rock salt tin selenide (No. 225), Nb_{Sn}, 6.25% Nb | HSE06 (remark: doubtful: the moment doesn't fit the electron count, so bands are partly filled on this k-mesh) | theoretical occupied-unoccupied gap: 0.000 eV | total magnetization of the cell: 3.25 μ_B | maximum local spin moment: 2.195 μ_B
SnS2 (I41/amd), As substituting for Sn, 1 in 8 | HSE06 | theoretical occupied-unoccupied gap: 0.000 eV
Bi8Te3 (No. 12) | HSE06 | theoretical occupied-unoccupied gap: 0.091 eV
Al16P10SiAs5 (No. 1), close pair | HSE06 | theoretical occupied-unoccupied gap: 1.262 eV
kesterite CZTSe, Ni_{Cu} (site 1 of 2), 1 in 8 | N12 | theoretical occupied-unoccupied gap: 0.000 eV
beta-molybdenum disilicide (No. 180) | MN15-L | theoretical occupied-unoccupied gap: 0.139 eV
orthorhombic barium disilicide, W_{Si} (site 2 of 3), 1 in 16 | HSE06 (remark: doubtful: the moment doesn't fit the electron count, so bands are partly filled on this k-mesh) | theoretical occupied-unoccupied gap: 0.000 eV | total magnetization of the cell: 1 μ_B | maximum local spin moment: 0.897 μ_B
pyrite-type cadmium peroxide, N_{O}, 1 in 16 | HSE06 | theoretical occupied-unoccupied gap: 1.226 eV | total magnetization of the cell: 1 μ_B | maximum local spin moment: 0.428 μ_B
CdSnAs2 (P-4m2), neutral Cd-on-As antisite, 32-atom cell | HSE06 | theoretical occupied-unoccupied gap: 0.000 eV
Zr2TiPd2Ni2As4 (No. 1), Se_{As} (7-fold site), 1 in 12 | rVV10 | theoretical occupied-unoccupied gap: 0.000 eV